1. tetragonal Ni₃Fe₃Co₂ (#99): r2SCAN cell length a 3.475 angstrom, c 7.367 angstrom, mass per unit volume 8.612 g/cc, mean distance to the closest neighbouring atom 2.457 angstrom, average distance from Co to its 12 nearest neighbors 2.508 angstrom
2. calcium metagermanate perovskite (#62), point defect In_Ge, 1 out of 8: HSE06 calculated max. energy gap near EF 4.017 eV, calculated ε(lowest unoccupied) − ε(highest occupied) 0.000 eV
3. Cd3B2O6 (P-1), neutral Cd interstitial, 44-atom cell, from the pure elements: HSE06 defect formation enthalpy ΔHf 3.08 eV
4. tetragonal NiIrCaP₂ (#119), (100) surface, 7.9 Å thick film: PBEsol surface energy per unit area 1.15 J/m²
5. cubic Cs₂RuCl₆ (caesium hexachlororuthenate(IV)) (#225), (110) surface, 7.2 Å thick film: r²SCAN+D3(BJ) electron affinity (EA) 5.53 eV
6. trigonal VSi₂ (vanadium disilicide) (#153), point defect Zr_V, 1 out of 9: PBEsol mean density of states in a window of roughly ±0.4 eV centred on EF 0.433 states/eV per atom
7. tetragonal NiPtFe₃Mn₃ (#99), vanadium substituting for Mn (next to 4 Fe, 4 Mn and 4 Ni), 1 out of 12: r2SCAN (remark: doubtful: the cells may be in different spin or electronic states, so their differences needn't come from the stated change) substitution energy -2.19 eV
8. TaMoSi2C4 (P3m1), Ga substituting for Mo, 1 in 4: SOGGA mean density of states in a window of roughly ±0.4 eV centred on EF 0.350 states/eV per atom